First-principles data

[DFT-r2SCAN] V3Te (#223): bulk modulus = 191 GPa